| Formula | System | Method | Remark | ¹⁷O QCC (C_Q) [MHz] |
|---|---|---|---|---|
| a-InGaZnO₄ model prepared by cooling at 3 K/ps | O atom (bonded to 2 In and 1 Ga; 2.67 Å from the defect) at interstitial H (charge -1; as a hydroxyl; nearest metals Zn at 2.3 Å, Ga at 2.3 Å, In at 2.5 Å, Ga at 2.8 Å and In at 2.8 Å) | LAK on r2SCAN geometries | such values missed their lab check; a learned potential made the glass; it may ionize in a larger cell; metals trap two of the electrons, and in HSE06 such forms are almost never as stable as charge +1 | 4.75 |